{"compound": "CaMg4Au", "space_group": "Pmma, #51", "system": "(101) surface, terminated by Ca over Mg", "method": "r²SCAN", "work function φ [eV]": 3.05}
{"compound": "Mn2CoGa", "space_group": "Imm2", "system": "(101) surface, ending in Co over Ga", "method": "r²SCAN", "work function φ [eV]": 3.94}
{"compound": "Ba3In2Al3", "space_group": "P63/mmc, #194", "system": "(10-11) surface, terminated by Ba over In", "method": "r²SCAN", "work function φ [eV]": 2.73}
{"compound": "Ag6GeO4(SO4)", "space_group": "I41/amd", "system": "(101) surface, ending in O over 2 Ag, 2 O and O", "method": "r²SCAN", "work function φ [eV]": 5.51}
{"compound": "Zr3Te", "space_group": "I-4, #82", "system": "(110) surface, terminated by Zr over Zr and Zr", "method": "r²SCAN", "work function φ [eV]": 3.21}
{"compound": "YRh4ZnIn2", "space_group": "P4/mmm, #123", "system": "(101) surface, terminated by Rh over 2 In", "method": "r²SCAN", "work function φ [eV]": 4.57}
{"compound": "HfZrAu4", "space_group": "P4/mmm", "system": "(110) surface, ending in HfZrAu4 over HfZrAu4", "method": "r²SCAN", "work function φ [eV]": 4.44}
{"compound": "Ba4NiRhZn2", "space_group": "P-6m2, #187", "system": "(0001) surface, terminated by Ba over NiZn", "method": "r²SCAN+rVV10", "work function φ [eV]": 2.50}
{"compound": "ErZn12", "space_group": "I4/mmm, #139", "system": "(110) surface, terminated by a half-occupied layer of Zn over 2 Zn and 2 Zn", "method": "r²SCAN", "work function φ [eV]": 4.48}
{"compound": "SrPd3Al2", "space_group": "P6/mmm, #191", "system": "(10-10) surface, terminated by a half-occupied layer of SrPd over Al", "method": "r²SCAN", "work function φ [eV]": 2.66}
{"compound": "Cu5Sc5O13", "space_group": "P1, #1", "system": "(211) surface, terminated by O over 3 O", "method": "r²SCAN", "work function φ [eV]": 4.87}
{"compound": "D019 Mn3Ga", "space_group": "P63/mmc", "system": "(0001) surface, ending in Mn3Ga over Mn3Ga", "method": "r²SCAN", "work function φ [eV]": 4.31}
{"compound": "HfNiPtCu", "space_group": "I-4m2, #119", "system": "(001) surface, terminated by HfCu over NiPt", "method": "r²SCAN", "work function φ [eV]": 4.21}
{"compound": "La3Pt3Bi4", "space_group": "I-43d, #220", "system": "(100) surface, terminated by 2 Bi over La2Pt2", "method": "r²SCAN+rVV10", "work function φ [eV]": 3.99}
{"compound": "Zn2GaCr3Te8", "space_group": "R-3m", "system": "(0001) surface, ending in Ga over Zn", "method": "r²SCAN+rVV10", "work function φ [eV]": 4.70}
{"compound": "UV2Al20", "space_group": "Fd-3m, #227", "system": "(111) surface, terminated by 6 Al over 3 Al", "method": "r²SCAN", "work function φ [eV]": 4.27}